WSnS$_{2}$Se$_{2}$ (R3m, No. 160) by rev-vdW-DF2 -> formation energy -0.34 eV/atom